Simulation summary

MgGaAlO$_4$ (Imma) was studied in DFT (r2SCAN), where its bulk modulus B equals 204 GPa. Ca$_2$P$_2$S$_6$ (R-3) was studied in r2SCAN+rVV10, where its effective hole mass parallel to the ab plane equals 2.3 m_e and its c-axis hole mass m$_h$,c equals 1.6 m_e. CoMn$_2$O$_4$ (P1) was studied in r2SCAN+U, where its Bader partial charge averaged over Co sites equals 1.43 e, its Bader partial charge averaged over Mn sites equals 1.78 e and its Bader partial charge averaged over O sites equals -1.25 e. Within DFT (r2SCAN), Y2Rh3Zn (P63/mmc) is found to have a d$_{NN}$(Rh–Zn) of 2.57 Å and a d$_{NN}$(Y–Rh) of 2.96 Å.